Computed values

| formula | space group | theory | result | experiment |
|---|---|---|---|---|
| triclinic LiVO2(OH)2 | P1, No. 1 | r2SCAN+rVV10 | energy above competing phases 68 meV/atom | - |
| hexagonal bismuth(III) selenide | P63mc, No. 186 | HSE06 | calculated band gap 0.73 eV | Bi2Se3 (tetradymite, R-3m): band gap 0.27 eV (298 K) |